Calculated properties

InGaZnO4 (amorphous), In atom (bonded to 6 O at 2.10 to 2.24 Å), quenched structure 3, no defects by r²SCAN with semicore states (remark: such values missed their lab check, which had only other elements; a learned potential made the glass) => quadrupole coupling C_Q of ¹¹⁵In -152 MHz